formula & space group & system & functional & remark & result \\
\hline
Au₂BaP₂ & P2₁/m & - & PBEsol & - & density of electronic states g(E) within roughly 0.2 eV on either side of the Fermi level 0.441 states/eV per atom \\
Hf3CuAl3Si2 & P-62m & - & SCAN+rVV10 & - & density of electronic states g(E) within roughly 0.2 eV on either side of the Fermi level 0.282 states/eV per atom \\
CuYP & P6̄2m & - & r2SCAN+SOC & - & density of electronic states g(E) within roughly 0.2 eV on either side of the Fermi level 0.791 states/eV per atom \\
EuCsS₂ & P6₃/mmc & - & PBEsol & - & density of electronic states g(E) within roughly 0.2 eV on either side of the Fermi level 1.079 states/eV per atom; spin polarization P close to the Fermi level 99.99 %; maximum site-projected spin moment 6.301 Bohr magnetons \\
RuAuBi2O6 & R3 & - & AM05 & - & density of electronic states g(E) within roughly 0.2 eV on either side of the Fermi level 0.504 states/eV per atom; maximum site-projected spin moment 0.000 Bohr magnetons \\
NiAl2 & Fm-3m & - & LDA (VWN) & - & density of electronic states g(E) within roughly 0.2 eV on either side of the Fermi level 0.434 states/eV per atom; Fermi-surface average of vF 8.922 10⁵ m/s \\
CuPdS₂ & Pmna & - & r2SCAN+SOC & - & density of electronic states g(E) within roughly 0.2 eV on either side of the Fermi level 0.282 states/eV per atom \\
V2Co & I4/mcm & - & HSE06 & - & density of electronic states g(E) within roughly 0.2 eV on either side of the Fermi level 0.686 states/eV per atom \\
LiAgRh₄ & Pmmm & +3.6% shear deformation between [010] and [001] & HISS+SOC & - & density of electronic states g(E) within roughly 0.2 eV on either side of the Fermi level 0.531 states/eV per atom; strain energy 5.396 meV/atom; shear stress component 3.432 GPa \\
Cu₃Ir₄ & R3 & at 20 GPa & PBEsol & - & density of electronic states g(E) within roughly 0.2 eV on either side of the Fermi level 0.883 states/eV per atom \\
AlCo₃ & Fm3̄m & - & LDA+SOC & - & density of electronic states g(E) within roughly 0.2 eV on either side of the Fermi level 1.399 states/eV per atom; maximum site-projected spin moment 1.536 Bohr magnetons; largest orbital moment magnitude on any atom 0.095 Bohr magnetons \\
Sn₂LaBaO₆ & Fm3̄m & - & OFR2 & doubtful: the average over energy may be far from the value at the Fermi level itself, and can even change the other way & density of electronic states g(E) within roughly 0.2 eV on either side of the Fermi level 1.919 states/eV per atom \\
TaNi5 & C2/m & - & r²SCAN & - & density of electronic states g(E) within roughly 0.2 eV on either side of the Fermi level 0.782 states/eV per atom \\
Rh5Ni & P4/mmm & at 4 GPa & r2SCAN+rVV10 & - & density of electronic states g(E) within roughly 0.2 eV on either side of the Fermi level 1.312 states/eV per atom \\
WMoHfC₂ & R3m & - & HSE06 & - & density of electronic states g(E) within roughly 0.2 eV on either side of the Fermi level 0.470 states/eV per atom \\
InH₃ & Immm & - & HSE06+D3(BJ) & - & density of electronic states g(E) within roughly 0.2 eV on either side of the Fermi level 0.069 states/eV per atom \\